Si(111):H (1 H per top Si) after H → I exchange at 0.9 sites/nm², recoil ejection of SiI from the surface, single trajectory, recoil energy 30.81 eV, whole SiI group kicked along the outward surface normal, 3 Si–Si bonds to the surface, group's Si atom 2.49 Å below the topmost atom, 1.15 nm² cell, 0 K; r2SCAN molecular dynamics; largest force drawing SiI back toward the surface 4.77 eV/Å; increase in SiI height at maximum force F_max 1.23 angstrom; polar emission angle of SiI on clearing the surface 0 °; lateral center-of-mass kinetic energy of SiI upon detachment from the surface 0.00 eV; rotational and vibrational kinetic energy of SiI on leaving the surface 0.72 eV; substrate kinetic energy as SiI escapes from the surface 0.42 eV